r²SCAN+U gives BaNi2In8O15 (Cmc21) a calculated direct band gap of 1.90 eV.
HSE06 gives Sr₂ZnBiP (Cmc2₁, No. 36) a calculated direct band gap of 0.26 eV, a calculated band-gap energy (incl. SOC) of 0.10 eV and a calculated lowest direct bandgap including spin-orbit interaction of 0.16 eV.